Within r2SCAN+rVV10, a (1 1 0)-oriented surface of monoclinic Bi2O6S (C2/c) (remark: about 1.3 eV more on a face of like energy) is found to have an electron affinity Eea calculated with a semilocal XC functional of 2.30 eV and a depth of the valence band maximum below the vacuum level in semilocal DFT of 5.62 eV.